DFT results

PBEsol on r2SCAN geometries gives beryllium impurity atoms dissolved in molybdenum mononitride (MoN) (Pnma) (rich limits from the elemental reference phases or the onset of spontaneous vacancy formation, neglecting secondary compound phases) (remark: the same calculation in r2SCAN missed its lab check; the perfect host can distort, which makes this less sure; this route is in doubt) an equilibrium E_a for Mo-vacancy-assisted diffusion from the ground-state site, Mo-rich of 3.31 eV and an equilibrium activation energy Q for diffusion via Mo vacancies in the N-rich limit, measured from its lowest-energy site of 2.24 eV. DFT-PBEsol gives a single Sn adatom on bare C54-TiSi2(001) (prior to any reaction with the substrate) (remark: the same calculation in r2SCAN+rVV10 missed its lab check; the program warned about an electronic state; the thin slab distorts; the surface is metastable, as it has a lower form) an adatom adsorption energy vs. free atom, sign chosen so that positive means bound of 4.20 eV. r2SCAN+rVV10 gives α-quartz SiO2(10-10) with 7.6 vicinal silanols per nm², after adsorbing 6.1 HCl per nm² (1.31 nm^2 surface supercell) an E_HOMO of the slab's top half (vs. vacuum level) of -8.25 eV and a lowest empty level of the top half of the slab, measured from vacuum of -2.08 eV. r2SCAN ΔSCF on HSE06+D3(BJ) geometries gives an O atom (bonded to 2 Hf at 1.97 to 1.98 Å with an angle of 106°; 3.4 Å from the defect's centre; 1.9 Å into the amorphous HfO2 from the interface) at an O vacancy with added F (charge +1; 0.5 Å into the amorphous HfO2 from the interface) in a stack of 1L WSe2 covered by amorphous HfO2 (remark: atoms' shifts narrowly missed their lab check; one small model of the interface; includes a wider rearrangement of the stack; atoms move off their sites) a defect-induced shift in the O 1s binding energy of the same atom of -0.81 eV. DFT-r2SCAN predicts that an In atom (with a share of the trapped electrons; neighbours O at 2.10, 2.14, 2.15 and 2.24 Å; nearest metal Zn at 2.85 Å; 4.5 Å from the defect) at interstitial H (charge -1; as a hydroxyl; nearest metals In at 2.6 Å, Zn at 2.6 Å, Zn at 2.6 Å, In at 2.7 Å and In at 2.8 Å) in a-In–Ga–Zn–O with cation ratio In:Ga:Zn = 2:1:2 (remark: such values missed their lab check, which had only other elements; a learned potential made the glass; it may ionize in a larger cell; metals trap two of the electrons, and in HSE06 such forms are almost never as stable as charge +1) has a ¹¹⁵In quadrupolar coupling constant C_Q of 244 MHz and an electric-field-gradient (EFG) asymmetry η of 0.62. transition-state theory with Eckart tunneling on r2SCAN-D4//ωB97X-D3(BJ) gives the gas-phase reaction of CpNi(allyl) with SiCl4 to give CpNiCl and SiCl3CH2CHCH2 (remark: not checked against measurements; needs a change of spin, so may be far slower; another path, which needs no crossing of spins, may set the rate) a log10 of the HPL rate coefficient (cm³ molecule⁻¹ s⁻¹) on the triplet PES at 100 °C of -34.1, a log10 of the HPL rate coefficient (cm³ molecule⁻¹ s⁻¹) on the triplet PES at 200 °C of -29.9, a log10 of the HPL rate coefficient (cm³ molecule⁻¹ s⁻¹) on the triplet PES at 300 °C of -27.2 and a log10 of the HPL rate coefficient (cm³ molecule⁻¹ s⁻¹) on the triplet PES at 400 °C of -25.3. r2SCAN+rVV10 predicts that the reaction O-H* + Ge2H6 → O-GeH3* + GeH4 (first ligand exchange; GeH3 = germyl) on hydroxylated α-Al2O3(0001) (15.3 bridging OH nm⁻²) (slab area 1.37 nm² per cell) has an equilibrium length of the product's newly created Ge-O bond of 1.76 Å. r2SCAN+rVV10 predicts that germanium and tin co-doped ZrO2, monoclinic P21/c polymorph, 6.25% and 6.25% of cation sites respectively (σ = 0, single SQS configuration, Zr28Ge2Sn2O64) has a mean q_B(Ge) of 2.51 e, a mean q_B(Zr) of 2.68 e, a mean q_B(Sn) of 2.61 e and a mean q_B(O) of -1.33 e.